Computed values

When the etch step *GaF + F2(g) → *GaF-F + F (on 1 As), where F is shared with Ga (F2 splitting its F-F bond; once the site has reacted with 1 F2) on adsorbate-free GaAs(110) (1.35 nm² supercell) is calculated with r2SCAN+rVV10, the zero-point correction to the adsorption energy before reaction is 0.01 eV and the zero-point correction to the reaction energy (from the separated reactants to the product) is 0.03 eV. When the reaction Si-N + HBr → Si-Br + H-N of one molecule with one Si-N bond in non-crystalline Hf2Si2O5N2 (one site chosen for a low TS energy: bond length 1.78 Å, Si under attack bound to 2 O and 2 N, departing N bound to 1 Si and 3 Hf at 98°, 112° and 136° from the bond) is calculated with r2SCAN on r2SCAN+rVV10 geometries (remark: barely checked against measurements; a learned potential made the glass; other bonds change too; probably about 0.2 eV too low, to judge by coupled cluster on molecules; the search is unsure in glasses with a metal; the highest of 2 saddles; includes the molecule's move from another atom, where it may react more easily; a higher saddle may lie on the way), the activation barrier (from the molecule's lowest state beside the bond) is 1.53 eV. When gaseous PdMe2 (name: dimethylpalladium) is calculated with G0W0@ωB97X-D3(BJ)//ωB97X-D3(BJ) (remark: not checked against measurements), the binding energy of occupied level 7 (counted from the highest, with levels of like energy grouped) is 14.1 eV, the binding energy of occupied level 8 (counted from the highest, with levels of like energy grouped) is 14.4 eV and the binding energy of occupied level 9 (counted from the highest, with levels of like energy grouped) is 21.6 eV. We ran GGA-PBEsol on the band of the rock of NH2 bonded to Hf and Si (mixed with the Si-N stretch of NH2 bonded to Hf and Si; one mode per cell) at the reacting site before the step N-HfCl(NH2)2* + NH3 → N-Hf(NH2)3* + HCl (earlier: HfCl4 binds at N-H and loses Cl as HCl, then NH3 replaces the grafted group's Cl with NH2, releasing HCl (twice)) on β-Si3N4(0001) functionalized with NH2 at 6.0/nm² and NH at 6.0/nm² (1.5 nm² supercell) (remark: not checked against measurements; less sure, as it couples to atoms that were held; rough, from few k-points) and found that its infrared intensity (per cell, summed over both in-plane directions) is 39 km/mol. When the HF2⁻-induced splitting of the Si–N bond of the water-solvated silicon nitride cluster Si(OH)3-NH2 (6 added explicit waters, c(etchant) = 1 mol/L, along the associative path) is calculated with ωB97M-V/C-PCM//B3LYP-D4 (remark: this method missed its lab check), the Gibbs energy of the reactant complex relative to the separated reactants (25 °C) is 4.1 kJ/mol, the Gibbs energy of the first transition state relative to the separated reactants (Si-F forms, 25 °C) is 28.4 kJ/mol, the Gibbs energy of the intermediate relative to the separated reactants (adduct, 25 °C) is -25.8 kJ/mol, the Gibbs energy of the second transition state relative to the separated reactants (Si-N breaks, 25 °C) is -19.9 kJ/mol and the Gibbs energy of the product complex relative to the separated reactants (25 °C) is -41.7 kJ/mol. We ran RPBE//r2SCAN+rVV10 on the etch step (*O)SiF3 + HCl(g) + NH3(g) → *OH + NH3(g) + SiClF3(g) (HCl breaking the last Si-O back bond, with NH3 as the proton's relay; once the site has reacted with 2 HF) on a-SiO2 surface with OH coverage of 4.1 nm⁻² (initial d(Si-F) = 1.56, 1.57, 1.57 Å and d(Si-O) = 1.60 Å at the reacting Si, 1.60 Å bond broken, cell area 1.45 nm²) (remark: not checked against measurements; one patch of a glass that a learned potential made; one site of one small amorphous model; the product is barely a minimum; the surface is metastable, as it has a lower form) and found that its reaction energy (from the separated reactants to the adsorbed products, before desorption) is 0.29 eV and its desorption energy of both gaseous products is -0.31 eV. When an F atom (in F5W; bonded to W; F-W 1.88 Å) of the adsorbed product of the step S-H* + WF6 → S-WF5* + HF on zinc-blende ZnS(110), with one H2S for each top Zn, a third of them split into SH and H (coverage 0.82 per nm²) is calculated with r2SCAN+rVV10 (remark: the surface is metastable, as it has a lower form; the product may have lower forms), the height above the adsorbate-free surface's top heavy atom is 3.2 Å. We ran HSE06 (relaxed in HSE06) on hydrogen interstitial (H_i) in amorphous In-Sc oxide with In:Sc = 5:1 (remark: a learned potential made the glass; not checked against measurements; some of its traps are shallow in r2SCAN, and may ionise in a larger cell) and found that its standard deviation over sites of the energy as a hydroxyl beside two trapped electrons less that as a hydride (charge -1) is 0.47 eV.